First-principles data

Calculations on the Y 3d core level of cubic ScY3O [Pm-3m] (reference: yttrium, in space group 194) with r2SCAN meta-GGA yield a binding energy from the Fermi level of 155.71 eV, a binding energy shift of -0.09 eV, an initial state part of the shift of -0.09 eV and a screening part of the shift of 0.00 eV. With r2SCAN meta-GGA, we obtain for the Bi 4f core level of rhombohedral Bi8Te9 [R-3m] (reference: bismuth, in space group 166) a binding energy from the Fermi level of 157.81 eV, a binding energy shift of 0.81 eV, an initial state part of the shift of 0.76 eV and a screening part of the shift of 0.05 eV. With r2SCAN meta-GGA, we obtain for the Ge 3d core level of orthorhombic Nb3Sc2Ge4 [Pnma] (reference: germanium, in space group 227) a binding energy from the Fermi level of 28.36 eV, a binding energy shift of -1.00 eV, an initial state part of the shift of -0.76 eV and a screening part of the shift of -0.23 eV. With r2SCAN meta-GGA, we obtain for the Cu 2p core level of Ni3Cu [Pm-3m] (reference: copper, in space group 225) a binding energy from the Fermi level of 932.49 eV, a binding energy shift of -0.21 eV, an initial state part of the shift of 0.09 eV and a screening part of the shift of -0.30 eV.